Computed values

crystal & system & theory & remark & energy of the initial state relative to the neutral dangling bond alone, H2 in the gas and an electron at the conduction edge of Si [eV] \\
\hline
near-interface Si dangling bond (back bonds: 2 Si, 1 O) in HfO₂ on Si(001) & 0.6 Å into the Si from interface 2, the lower (001) face of Si against HfO2, total charge -1, reaction: Si-H + H in a bond of the channel → bare Si + H2 & HISS & one path at one site in one model; the bonds that change differ from those named; an end point may not be fully relaxed; the reactants have a lower arrangement; the same calculation in HSE06 missed its lab check & -0.18 \\